According to ωB97X-D3(BJ), gaseous BCl3(OH2)⁺ (doublet, cation of: aquatrichloroboron) has a θ<sub>max</sub>(Cl–B–O) of 110 degrees.
At the ωB97X-D3(BJ) level, gaseous BCl2(O2CH)⁺ (doublet, cation of: dichloro(formato)borane) shows a θ<sub>max</sub>(Cl–B–O) of 178 degrees and a bond angle ∠(O–B–O) of 56 degrees.